DFT results

r2SCAN+U run on Bi4CoFe3O12 in P1 finished: magnetic moment per atom = 0.05 μB/atom
r2SCAN+U run on orthorhombic Sr2CrO4 in Cmce finished: magnetic moment per atom = 0.00 μB/atom